First-principles data

1. ordered Ge0.5Si0.5O2(010) (Cmmm), 9.2 Å thick film: DFT (PBE) calculated electronic band gap 1.9 eV
2. Mg-Ag-Zn compound Mg2AgZn (Fm-3m), neutral antisite zinc on the magnesium sublattice, vs. pure elements, 32 atoms/cell: DFT (PBE) formation energy 0.4 eV
3. In3AlNP3 (Amm2), neutral indium-site vacancy (next to 2 N and 2 P), cell size N_atoms = 32: AM05 (remark: doubtful: the moment doesn't fit the electron count, so bands are partly filled on this k-mesh) M_tot per cell 1.349 μB, highest spin magnetic moment among all atomic sites 0.350 μB
4. Bi3SbTe6 (Pm): rev-vdW-DF2 V/N 34 Å^3/atom
5. In4Sb3N (P-43m): MS2 (remark: doubtful) N(E) within ~0.4 eV of EF 0.350 states/eV per atom
6. Li2TaNbO6 (lithium tantalum niobium oxide) (R-3): DFT (PBE) harmonic mean of the directional hole effective masses 1.822 m₀
7. As2Te3 (arsenic(III) telluride), sulfur replacing arsenic (3-fold site) in a sheet, x_S = 25%: DFT (PBE) (remark: doubtful) vacuum work function 4.4 eV
8. Ru-Ni-Al compound RuNiAl2 (P4/mmm), (110) facet, 8.4 Å thick film: DFT (PBE) (remark: doubtful: it includes the strain energy of another functional's geometry) surface energy γ 1.9 J m⁻²